Computed values

We ran vdW-DF2 on CF3COOH on an initially clean (110) surface of RuAl (molecular adsorbate, areal density 1.00 nm⁻²) and found that its shortest bond from adsorbate C to surface Ru is 2.13 Å.
We ran ωB97M-V//ωB97X-D3(BJ) on gaseous AlMe2(NiPr2) (name: (diisopropylamido)dimethylaluminium) and found that its vertical ionization energy is 7.83 eV.
We ran rev-vdW-DF2 on an ordered monolayer of the silanetriol C4H12O3Si (O-H* + R-Si(OH)3 → O-Si(OH)2R* + H2O, R = butyl) on hydroxylated (0001) surface of α-quartz SiO2 (geminal silanols, 9.7 OH/nm²) (3.25 molecules per square nanometre, with 2 in the computational cell) (remark: this kind of calculation missed its lab check; such tilts were far too large; the silanes aren't cross-linked; includes a rearrangement of the surface) and found that its mean tilt of the tails from the surface normal is 41 degrees.
We ran transition-state theory on r2SCAN+rVV10 on tricarbonyl(1,3-cyclohexadiene)ruthenium adsorbed on a full inhibitor layer of butanal (bound by butanal → C4H8O*; 0.9 per nm²) on amorphous Si3N4 with 4.3 NH2 and 4.3 NH per nm² (1.16 nm² cell) (remark: not checked against measurements; one patch of a glass that a learned potential made; the slab has a lower form; with estimated vibrations) and found that its Arrhenius activation energy of molecular desorption (250 °C) is 0.70 eV, its log10 of the prefactor of molecular desorption in s⁻¹ (250 °C) is 18.1, its log10 of the rate constant of molecular desorption in s⁻¹ (150 °C) is 9.7, its log10 of the rate constant of molecular desorption in s⁻¹ (250 °C) is 11.3 and its log10 of the rate constant of molecular desorption in s⁻¹ (350 °C) is 12.4.
We ran LAK on r2SCAN geometries on a Zn atom (bonded to 4 O; 2.52 Å from the defect) at interstitial H (charge +1; as a hydroxyl; nearest metals Zn at 2.4 Å, Zn at 2.4 Å, Zn at 2.4 Å, Zn at 2.5 Å and Zn at 2.5 Å) in amorphous In-Zn oxide (In:Zn = 1:5) (remark: such values missed their lab check; a learned potential made the glass) and found that its quadrupole coupling C_Q of ⁶⁷Zn is -22.3 MHz.
We ran RPBE-D3//r2SCAN+rVV10 on SiH2Cl2 on the rutile SnO2 (110) surface, bare (coverage 0.78 per nm², reacted: split into SiHCl2 (on O) and H (on O), 1 Si-H bond opened) (remark: not checked against measurements; electrons probably enter the slab's conduction band, so it's sensitive to the cell and method; depends on the slab's thickness; other products may be lower) and found that its reactive adsorption energy from the gas (negative if exothermic) is -3.32 eV.
We ran optB88-vdW//rev-vdW-DF2 on the reaction SiHBr* → SiBr* + H* on Si-terminated TiSi(210) (axes b < c < a) (remark: the same calculation in rev-vdW-DF2 missed its lab check) and found that its activation barrier from the adsorbed reactant is 0.48 eV.
When the gas-phase reaction Zr(N(CH3)2)4 → Zr(CH3NCH2)(N(CH3)2)2 + HN(CH3)2 is calculated with rev-vdW-DF2//PBE0-D3(BJ) (remark: not checked against measurements), the reaction enthalpy at 298 K is 224.0 kJ/mol.
We ran DD-r2SCAN on Pt on Si's site in diamond cubic Si (Fd-3m) (net spin 0 μB at charge 0 and 1 μB at charge -1) (remark: the spin is unsure; the carrier changes its orbital on the way; from an extrapolated curve; such barriers missed their lab check, and real ones can be far lower) and found that its classical capture barrier from the configuration-coordinate curves (electron capture at charge 0) is 0.05 eV.
We ran harmonic transition-state theory on rev-vdW-DF2 on the reaction MoOCl* → MoO* + Cl* on Mo(321) (remark: this method missed its lab check on barriers) and found that its log10 of the forward rate constant in s⁻¹ (200 °C) is 11.3, its log10 of the forward rate constant in s⁻¹ (300 °C) is 11.5, its log10 of the forward rate constant in s⁻¹ (400 °C) is 11.7 and its log10 of the backward rate constant in s⁻¹ (300 °C, per site at unit coverages) is 7.8.
When the etch step *Hf + *OH + HCl(g) → *Hf-Cl + H2O(g) (HCl turning OH into H2O) on hydroxylated monoclinic HfO2(-111), with 2.3 terminal OH and 2.3 bridging OH per nm² (1.31 nm² cell) is calculated with transition-state theory on ωB97M-V//r2SCAN+rVV10 (remark: not checked against measurements; a barrierless path may exist; a lower path may exist; the products lie above the transition state), the log10 of the rate constant of crossing the barrier in s⁻¹ (from the adsorbed state, 25 °C) is 10.5, the log10 of the rate constant of crossing the barrier in s⁻¹ (from the adsorbed state, 250 °C) is 11.2 and the log10 of the rate constant of crossing the barrier in s⁻¹ (from the adsorbed state, 600 °C) is 11.6.
When antipolar orthorhombic (Pbca) Hf0.5Zr0.5O2 with Ba on 3.12% of the cation sites and compensating vacancies on 1.56% of the O sites (stress-free, one quasi-random Zr16Hf15BaO63 cell) is calculated with r2SCAN+rVV10 (remark: not checked against measurements), the shortest edge of the pseudocubic cell is 5.016 Å, the middle edge of the pseudocubic cell is 5.099 Å and the longest edge of the pseudocubic cell is 5.264 Å.
When an isolated slab with 6 metal-atom layers built from bulk P42/nmc Hf0.5Zr0.5O2 in the (001) orientation (Miller indices referred to a 3.6 × 3.6 × 5.2 Å cell, alternating Hf and Zr planes, 2 O replaced by NH per 26 Å² cell on each surface) is calculated with r2SCAN+rVV10 (remark: not checked against measurements; it may have no barrier to the lower form; only metastable), the surface energy (mean of both faces, relative to the crystal and free NH3 and H2O at 0 K) is 3.1 J/m², the energy relative to the bulk monoclinic (P21/c) phase and free NH3 and H2O at 0 K is 926.2 meV per cation, the energy change from the bare film (per O replaced by NH, taking up NH3 and giving off H2O, negative if favorable) is 1.133 eV and the energy above the lowest structure found for this film is 17 meV per cation.
When Al substituting for Mo in free-standing monolayer 2H-MoSe2 is calculated with r2SCAN+rVV10 (remark: a lower bound, as the guest's own compounds aren't counted; not checked against measurements), the formation energy when neutral (Mo-rich, with Al from fcc Al) is 2.69 eV and the formation energy when neutral (Se-rich, with Al from fcc Al) is 0.64 eV.
We ran harmonic transition-state theory on rev-vdW-DF2 on decomposition of adsorbed Ru(PF2)2(PF3) to adsorbed Ru(PF2)2 and adsorbed PF3 on the Ru(0001) surface (remark: this method missed its lab check on barriers) and found that its log10 of the backward rate constant in s⁻¹ (300 °C, per site at unit coverages) is 9.5.
We ran HSE06-D3//r2SCAN+rVV10 on NH3 adsorbed on the hydroxylated (0001) surface of α-Al2O3 carrying 5.1 terminal and 5.1 bridging OH per nm² (coverage 0.73 per nm², reacted: NH4 (with H from the surface, unbound)) (remark: not checked against measurements; other products may be lower) and found that its reactive adsorption energy from the gas (negative if exothermic) is -1.85 eV.
When the inclusion of four cubically stacked layers on (0001) in AlN (P63mc) (both faces together) is calculated with LDA on r2SCAN geometries, the step in an electron's potential energy across the fault (going towards the cation face) is -1.112 eV.
We ran HSE06 at r2SCAN's lattice on the Si–C complex (Si_Zr–C_O) in monoclinic zirconium oxide (defect charge +2, O site with CN = 3, C1 point symmetry) and found that its mean distance from C to 2 O neighbours (for the defect's C) is 1.431 Å and its mean distance from Si to 2 O neighbours (for the defect's Si) is 1.738 Å.
We ran PBEsol ΔSCF on r2SCAN+rVV10 geometries on a surface O atom (bonded to 3 Ti; 0.6 Å below the surface's top heavy atom; one of 6 alike) of clean anatase TiO2(101) surface and found that its core-level O 1s binding energy (from the vacuum level, calibrated to one measured line) is 535.99 eV and its core-level O 1s binding-energy shift (relative to the substrate's own line) is 0.32 eV.
When the reaction B-N + HF → B-F + H-N of one molecule with one B-N bond in amorphous SiBCN containing 8 atomic percent hydrogen (modeled as Si28B24N54C8H10) (at one 1.51 Å bond picked as typical, with the attacked B bonded to 2 N and 1 C, and the leaving N to 1 B and 2 Si at angles of 124° and 140° to the bond, in the product) is calculated with r2SCAN+rVV10 (remark: the glass is a bond-switching model; the attacked bond doesn't fully break), the distance from the attacked B to the leaving N is 1.76 Å, the distance from the attacked B to the molecule's F is 1.43 Å, the distance from the molecule's F to the transferred H is 2.46 Å and the distance from the leaving N to the transferred H is 1.03 Å.
We ran optB88-vdW//rev-vdW-DF2 on the decomposition SiClI3* → SiClI2* + I* over Ni-terminated δ-Ni2Si(100), indexed with b < a < c (remark: not checked against measurements; a bond is so stretched that an adsorbate may be little more than its pieces) and found that its reaction energy (each species adsorbed separately) is -2.06 eV.
When tetragonal Ba3Ir4Ge16 (I4/mmm) (r²SCAN geometry) is calculated with HSE06 hybrid DFT, the mean Fermi velocity is 4.41 ×10⁵ m/s.
When a Ni atom occupying a Sc lattice site in cubic scandium trialuminide (Pm-3m) (chemical potentials bounded by the elemental phases or spontaneous vacancy formation, competing compounds not considered) is calculated with RPBE on r2SCAN geometries (remark: not checked against measurements), the solution energy (Al-rich, Ni from bulk Ni) is -0.07 eV and the solution energy (Sc-rich, Ni from bulk Ni) is 1.67 eV.
We ran HSE06 hybrid DFT on nitrogen incorporated in place of oxygen in an amorphous oxide of In, Ga and Zn in the atomic ratio 2:1:1 (O site originally coordinated by Ga (1.84 Å), Zn (1.86 Å) and In (2.14 Å), E_F at the CBM, referenced to ½N2 and ½O2) (remark: a learned potential made the glass; not checked against measurements, and a related check on crystals missed; one site in one model; includes a lasting rearrangement of the glass) and found that its formation energy (charge +1) is 4.71 eV.
When the gas-phase dissociative electron attachment e⁻ + B(OEt)3 → B(OEt)2⁻ + OEt is calculated with PBE0-D3(BJ)//ωB97X-D3(BJ) (remark: not checked against measurements; a structure keeps a stray imaginary mode), the thermochemical threshold energy at 0 K is 5.15 eV.
When randomly placed Co vacancies in CoSi2 (Fm-3m) (12.1 per 100 lattice sites, or 36% of the Co sites) is calculated with DFT (PBEsol), the typical distance from Co to the nearest Co is 3.64 Å, the typical distance from Co to the nearest Si is 2.26 Å and the typical distance from Si to the nearest Si is 2.45 Å.
We ran r2SCAN meta-GGA on the 12 O atoms (those within 4 Å of the defect) at an O vacancy holding one H (charge +1; as H on metal; the missing O was bonded to 3 In; nearest metals In at 2.0 Å, In at 2.2 Å, In at 2.5 Å, Ga at 3.4 Å and In at 3.4 Å) in amorphous In-Ga oxide (In:Ga = 1:1) (remark: not checked against measurements; a learned potential made the glass; without the cell's charged background, about 0.2 eV higher per unit of positive charge) and found that its mean initial-state O 1s binding-energy shift (relative to the same atoms without the defect) is 0.20 eV.
When an O atom (neighbours Ga at 1.88 Å (which has 4 O), In at 2.18 Å (6 O), In at 2.26 Å (5 O), In at 2.29 Å (5 O); 2.72 Å from the defect) at an O vacancy (charge 0; the missing O was bonded to 2 In and 2 Zn; nearest metals Zn at 1.5 Å, Zn at 1.9 Å, In at 1.9 Å, In at 2.4 Å and Ga at 3.5 Å) in non-crystalline InGaZnO4 formed by cooling at 270 kelvin per picosecond (spectrum broadened by 1 eV, photon energies calibrated using the experimental ZnO peak) is calculated with r2SCAN with a full core hole (remark: such values missed their lab check; a learned potential made the glass), the onset of the O K-edge absorption (where the cross-section reaches 0.25 Mb) is 532.04 eV, the centroid of the O K-edge absorption (over 528 to 548 eV) is 538.17 eV, the peak energy of the O K-edge absorption (1st of 2 peaks) is 533.5 eV and the peak energy of the O K-edge absorption (2nd of 2 peaks) is 537.5 eV.
We ran r2SCAN meta-GGA on monoclinic ZrO2 (P21/c) alloyed with Zn and Mo at 3.12% and 3.12% of the metal sites, respectively (fully relaxed, single Zr30ZnMoO64 SQS) (remark: not checked against measurements) and found that its shortest edge of the pseudocubic cell is 5.144 Å, its middle edge of the pseudocubic cell is 5.211 Å and its longest edge of the pseudocubic cell is 5.328 Å.
We ran r2SCAN meta-GGA on cubic tantalum mononitride (Fm-3m) (under (111)[11-2] shear, all other stress components relaxed) (remark: in r2SCAN the structure is unstable, or nearly so, even before it's strained) and found that its distance between the Ta-N neighbours that the load stretches most (at 0% shear strain) is 2.198 Å, its distance between the Ta-N neighbours that the load stretches most (at 1.4% shear strain) is 2.201 Å, its distance between the Ta-N neighbours that the load stretches most (at 3.5% shear strain) is 2.206 Å, its distance between the Ta-N neighbours that the load stretches most (at 7% shear strain) is 2.217 Å, its distance between the Ta-N neighbours that the load stretches most (at 8.8% shear strain) is 2.225 Å and its distance between the Ta-N neighbours that the load stretches most (at 9.6% shear strain) is 2.228 Å.
We ran r2SCAN+rVV10 on a neutral Al atom on Si's site in clean Si(001)-2×1 (2.36 nm² cell) (remark: this method missed its lab check; may include the trapping of the dopant's carrier) and found that its segregation energy from the ninth atomic layer to the top atomic layer (negative if favourable) is -1.32 eV, its segregation energy from the ninth atomic layer to the second atomic layer (negative if favourable) is -0.78 eV, its segregation energy from the ninth atomic layer to the third atomic layer (between the dimer rows) (negative if favourable) is -0.53 eV, its segregation energy from the ninth atomic layer to the fourth atomic layer (between the dimer rows) (negative if favourable) is -0.35 eV and its segregation energy from the ninth atomic layer to the sixth atomic layer (negative if favourable) is -0.10 eV.
We ran r2SCAN+rVV10//rev-vdW-DF2 on the reaction NH3* + Br* → NH2* + HBr* on Si-terminated C49-TiSi2(021) (axes a < c < b) (remark: not checked against measurements) and found that its reaction energy (each species adsorbed separately) is 0.74 eV.